Simulation summary

With r2SCAN+rVV10, we obtain for the (001) facet of orthorhombic MgB4 (magnesium tetraboride) in Pnma a surface energy of 2.66 J/m².

Calculations on orthorhombic BiGaO4 (311) in Cmmm with r²SCAN yield a surface energy of 0.64 J/m².

With r2SCAN+rVV10, we obtain for orthorhombic BaHgS2 (120) in Pmc2_1 a surface energy of 0.60 J/m².

Calculations on bcc iron (321) with r²SCAN yield a surface energy of 2.61 J/m². When Fe (δ, Im-3m) is measured, the mean surface energy is 2.08 J/m² (polycrystal).

With r²SCAN, we obtain for trigonal BiRu2O6 (10-12) in P-31m a surface energy of 0.90 J/m².

With r²SCAN, we obtain for hexagonal Sc2Mn12GaGe11 (0001) in P-6m2 a surface energy of 1.50 J/m².

Calculations on hexagonal Hf6NiAl2 (20-21) in P-62m (nonmagnetic calculation) with r²SCAN yield a surface energy of 2.10 J/m².

With r²SCAN, we obtain for the (33-1) surface of MgBe2Te3 in Cc a surface energy of 0.38 J/m².